Calculated properties

| crystal | symmetry | case | lab value | theory | remark | result |
|---|---|---|---|---|---|---|
| FeMgLa₂O₆ | No. 12 | - | - | r2SCAN+U shifted to the HSE06 gap | - | optical anisotropy Δn in the long-wavelength limit 0.310; birefringence Δn at 589 nm 0.423 |
| Zr4Ta2C5 | C2/m | neutral Ta vacancy, Ta-rich | - | r2SCAN | - | defect formation energy without geometry optimisation 7.49 eV |
| NiIrAu | P4/nmm | 193Ir Mössbauer spectrum | - | r2SCAN | - | Mössbauer quadrupole splitting of iridium 0.14 mm/s; Ir-site Vzz 0.90 ×10²¹ V/m²; (Vxx − Vyy)/Vzz at the Ir site 0.00 |
| Ba3Sn2O7 | I4/mmm | Ba on Sn's site | - | r2SCAN with HSE06 band edges | further charges may be stable | (2+/+) level relative to the valence band maximum 1.02 eV |
| Cu2ZnSnS4 | I-4 | on the r2SCAN structure | - | G0W0@PBE | - | calculated Eg 1.00 eV |
| FeBaB | No. 129 | - | - | r2SCAN+rVV10 | - | mean Bader basin volume V_Bader of Ba 38.8 Å³; mean Bader basin volume V_Bader of Fe 12.2 Å³; mean Bader basin volume V_Bader of B 15.4 Å³ |
| orthoferrite samarium ferrite | No. 62 | - | optical gap = 2.06 eV | r2SCAN+U, with Sm³⁺ and U = 5 eV | - | calculated Eg 2.54 eV |
| a-O₀.₆La₀.₄ | - | Cu incorporated on the La site (CuLa), average over sites | - | HSE06 | this method missed its lab check; a learned potential made the glass | vertical charge transition level above the VBM, charge -1 to -2 3.77 eV; vertical trap depth below the conduction band edge for q = -1 → -2 1.01 eV |
| Au₂CuBr₆ | No. 14 | - | - | r2SCAN+rVV10 | - | absolute value of the nuclear quadrupole coupling constant of gold 96.5 MHz; max. NQR freq. (Au) 48.6 MHz |
| Pt2RhSn | P4/mmm | - | - | r2SCAN | - | Pt-site Vzz -15.2 ×10²¹ V/m²; (Vxx − Vyy)/Vzz at the Pt site 0.03 |
| half-Heusler titanium cobalt antimonide | No. 216 | - | - | revTPSS | - | formation energy -0.67 eV per atom |
| gold(II) sulfate | No. 2 | temperature: 300 K | - | r2SCAN+rVV10 | - | lattice contribution to the thermal conductivity parallel to a 3.8 W/m-K; κL along b 1.3 W/m-K; κL along c 2.5 W/m-K |
| HfBi₂CaO₆ | No. 146 | Cr incorporated on the Hf sublattice (CrHf), at the chemical potential limit most favorable to the defect | - | r2SCAN with HSE06 band edges | further charges may be stable | formation energy in the -4 charge state with the Fermi level at the valence band maximum 12.59 eV |
| IrGd₆Cl₁₁ | No. 12 | - | - | r2SCAN+rVV10 | - | Ir-site Vzz 107 ×10²¹ V/m²; (Vxx − Vyy)/Vzz at the Ir site 0.07; absolute value of the nuclear quadrupole coupling constant of iridium 2114 MHz; max. NQR freq. (Ir) 1058 MHz |
| Mn₃ZnO₁₀ | No. 1 | - | - | r2SCAN+U+rVV10 shifted to the HSE06 gap | - | E_onset (direct absorption, α = 1/μm) 3.48 eV; calculated offset of the absorption onset above the band gap 0.08 eV; limiting efficiency of a 0.5-micrometre-thick solar cell based on the direct absorption spectrum 1.2 % |
| LaYCoCu | Amm2 | - | - | r2SCAN + SOC | - | magnetic anisotropy constant K 0.13 MJ/m³; magneto-crystalline anisotropy energy E_MCA 0.076 meV per magnetic atom |